formula & space group & case & functional & remark & isotropic hyperfine coupling constant of ¹⁷⁷Hf [MHz] & ¹⁷⁷Hf anisotropic hyperfine parameter b (A∥ = a + 2b) [MHz] \\
\hline
HfZrO$_4$ & Pc & $\mathrm{V_{O}}$–$\mathrm{Ga_{Hf}}$ pair, polar orthorhombic phase, Hf and Zr in alternate (001) planes, charge 0, spin 1/2, on the O site with 2 Hf and 1 Zr at a mean 2.11 Å, about C1 symmetry, nucleus: Hf with 6 O at 2.00 to 2.23 Å, 3.97 Å from the atom with the most spin & PBEsol on HSE06 geometries & this charge is never the stable one; the isotropic part lacks core polarization & 13.9 & 2.47 \\
m-HfO$_2$ & - & $\mathrm{V_{O}}$–$\mathrm{W_{Hf}}$ pair, charge -1, spin 3/2, on the O site with 3 Hf at a mean 2.08 Å, about C1 symmetry, nucleus: Hf with 6 O at 2.04 to 2.25 Å, 2.95 Å from the atom with the most spin & PBEsol on HSE06 geometries & hardly checked against measurements for such a metal; the isotropic part lacks core polarization & -11.8 & 0.71 \\